Simulation summary

vanadium ditelluride in P-3m1
functional: rVV10
lattice parameter a: 3.754 Å
unit-cell parameter c: 6.525 Å
observed: a = 3.689, c = 6.405 Å (CdI2 type)

Co2ZrSi2 in I4/mmm, V substituting for Zr, 1 in 5
functional: optPBE-vdW
electronic density of states near the Fermi level (within about 0.4 eV): 0.638 states/eV per atom
spin polarisation of the electronic states near the Fermi level: 5.36 %
net spin magnetization integrated over the cell: 1.321 μB
largest atomic spin magnetic moment: 1.292 μB

In1 Rh2 Ta2 in I4/mmm
functional: DFT-PBEsol
calculated bandgap energy: 0.00 eV

Hf1 Ni2 Te3 (001) surface in C2/m, film 7.1 angstroms in thickness
functional: DFT (LDA)
remark: doubtful: it includes the strain energy of another functional's geometry
surface energy: 0.60 J/m²

Nb2 Te6 Zr1 in C2/m
functional: r2SCAN+D3(BJ)
average interlayer distance d: 6.686 Å

Ni2 Sb1 Sn1 (11-20) surface in P-6m2, film 3.9 angstroms in thickness
functional: DFT (LDA)
work function: 4.72 eV

Sr3Zn2Sn2 in C2/m, Ca substituting for Sr (12-fold site), 1 in 15
functional: DFT-r2SCAN
lattice parameter a: 6.696 Å
b: 19.24 Å
unit-cell parameter c: 4.593 Å
avg. dopant–NN distance (12 neighbors): 3.551 Å
ΔV_atom/V_atom: -0.729 %

Ni2 Si2 Tb1 in I4/mmm
functional: DFT-PBEsol
total magnetic moment per atom: 1.21 Bohr magnetons per atom

N2 V1 Zr1 in P3m1
functional: WC
electronic density of states near the Fermi level (within about 0.4 eV): 0.639 states/eV per atom

NbMo3Se6Te2 in P1, Sb substituting for Se (site 1 of 6), 1 in 12
functional: HSE06+D3(BJ)
energy of substitution: 1.75 eV

Ga1 Rh2 V1 (110) surface in P4/mmm, film 3.9 angstroms in thickness
functional: r2SCAN+SOC
electronic density of states near the Fermi level (within about 0.2 eV): 1.103 states/eV per atom

Pt2 Sn1 Y1, (10-10) slab, thickness ≈ 12 Å
functional: DFT-PBEsol
lattice parameter a: 4.511 Å
b: 8.957 Å
mean distance to the closest neighbouring atom: 2.714 Å
out-of-plane distance between the outermost atoms: 10.05 Å

MgSnP in R-3m
functional: r2SCAN+SOC
electronic density of states near the Fermi level (within about 0.2 eV): 0.013 states/eV per atom

Ag1 Au1 Te1 in C2/m
functional: DFT-r2SCAN
remark: doubtful: it relaxed to a cell whose proportions differ from the given one's by over 8%
electronic density of states near the Fermi level (within about 0.4 eV): 0.139 states/eV per atom

Mg3S2Se in Immm
functional: DFT-HSE06
lattice parameter a: 3.734 Å
b: 5.293 Å
unit-cell parameter c: 11.22 Å
calculated density: 3.236 g cm⁻³
mean distance to the closest neighbouring atom: 2.600 Å
shortest nearest-neighbor distance: 2.579 Å

Cr2 Mo1 N4 V1 (11-20) surface in P-6m2, film 4.1 angstroms in thickness
functional: DFT-r2SCAN
calculated bandgap energy: 0.00 eV

P1 Rb6 Te5 Zn3 in P-1, two solute atoms near each other
functional: DFT-HSE06
minimum distance between the two phosphorus atoms: 2.536 Å

Al1 Cu3 Te4 in I-42m
functional: DFT (LDA)
electronic density of states near the Fermi level (within about 0.4 eV): 0.554 states/eV per atom

Ni1 Ru3 (11-20) surface in P-6m2, film 8.0 angstroms in thickness
functional: HISS
electronic density of states near the Fermi level (within about 0.2 eV): 0.633 states/eV per atom

As1 Rh1 V1 in Pnma
functional: DFT-PBEsol
electronic density of states near the Fermi level (within about 0.4 eV): 0.752 states/eV per atom
spin polarisation of the electronic states near the Fermi level: 28.01 %
largest atomic spin magnetic moment: 0.897 μB

Ba5 Ca1, (10-10) slab, ~13 Å slab cut parallel to {11-20} of the hexagonal parent structure, with Sr occupying the outermost Ba sites
functional: DFT-HSE06
work function: 2.49 eV

Ca5 In4 Zn1 (110) surface in P4/mmm, film 10.7 angstroms in thickness
functional: DFT-r2SCAN
shortest nearest-neighbor distance: 3.040 Å

Cr3 Nb2 Si1 in P6_3/mmc
functional: DFT (LDA)
electronic density of states near the Fermi level (within about 0.4 eV): 0.647 states/eV per atom

Ir1 Rh1 Ti4 in P4/mmm, neutral vacant Ti site (next to 1 Ir, 4 Rh and 9 Ti), relative to the pure elements, supercell of 24 atoms
functional: rSCAN
remark: doubtful: it includes the strain energy of another functional's geometry
formation enthalpy: 3.44 eV